DFT results

YIn7P8 (Fmmm), close pair by MS0 → electronic DOS in a window of about ±0.4 eV centered on the Fermi energy 0.395 states/eV per atom
ThSi2-type YSi2 (I41/amd) by r2SCAN+D3(BJ)-ATM → electronic DOS in a window of about ±0.4 eV centered on the Fermi energy 0.421 states/eV per atom
TiVGe (I4/mmm), neutral Ti_Ge center, 30-atom host supercell by HISS → electronic DOS in a window of about ±0.4 eV centered on the Fermi energy 0.451 states/eV per atom
NiAg11Sn4 (Pmm2) by SOGGA → electronic DOS in a window of about ±0.4 eV centered on the Fermi energy 0.338 states/eV per atom
Hf4TaNb3N8 (Pm), neutral Ta_Nb center (site 3 of 3), 32-atom host supercell by r2SCAN+SOC → electronic DOS in a window of about ±0.4 eV centered on the Fermi energy 0.250 states/eV per atom
Sr2Zn4GaSn3 (P-4m2), neutral V_Sr center, 30-atom host supercell by r2SCAN meta-GGA → electronic DOS in a window of about ±0.4 eV centered on the Fermi energy 0.286 states/eV per atom
Ti8Al7Ge (Immm), close pair by r2SCAN meta-GGA → electronic DOS in a window of about ±0.4 eV centered on the Fermi energy 0.741 states/eV per atom, binding energy Eb of the defect pair (negative for attraction) 0.055 eV
YMn7O12 (Im-3), neutral V_O center, 40-atom host supercell by r2SCAN meta-GGA (remark: not the ground state) → electronic DOS in a window of about ±0.4 eV centered on the Fermi energy 0.180 states/eV per atom, degree of spin polarisation around EF 89.12 %, net spin magnetization integrated over the cell 56 Bohr magnetons, maximum local spin moment 4.029 Bohr magnetons